Computed values

With PET-OMAD-S (machine-learned potential), we obtain for LiAgTa2Te6 in C2/m an incompressibility of 53 GPa.

Calculations on TaNbP2 in Imm2 with PET-MAD-S 1.6 (machine-learned potential) yield an incompressibility of 170 GPa.

Calculations on hexagonal ZrMoCS in #187 with PET-OMAD-S (machine-learned potential) yield an incompressibility of 185 GPa.

With EAM (force field), we obtain for Pd5Au3 in I4/mmm an incompressibility of 179 GPa.

With MACE-MPA-0 (machine-learned potential), we obtain for rhombohedral NiZnSe$_2$ in #166 an incompressibility of 85 GPa.

With MACE-MPA-0+D3(BJ) (machine-learned potential), we obtain for AlGa₄InSb₆ in Cm, #8 an incompressibility of 53 GPa.

With PET-OMAD-S+D3(BJ) (machine-learned potential), we obtain for monoclinic Bi$_4$Sb$_2$Te$_9$ in #12 an incompressibility of 43 GPa.

With PET-OMAD-S+D3(BJ) (machine-learned potential), we obtain for rhombohedral InGaS$_2$ in #160 an incompressibility of 39 GPa.

With SevenNet-l3i5 (machine-learned potential), we obtain for orthorhombic WMoGeSi$_3$ in #38 an incompressibility of 216 GPa.

With PET-OMat-S (machine-learned potential), we obtain for orthorhombic PtNiGeSi in #31 an incompressibility of 147 GPa.

With PBE+D3(BJ), we obtain for monoclinic SiGeS$_2$Se$_2$ in #11 an incompressibility of 41 GPa.

Calculations on tetragonal Ba$_4$TiFeTa$_2$O$_{12}$ in #139 with SevenNet-0 (machine-learned potential) yield an incompressibility of 134 GPa.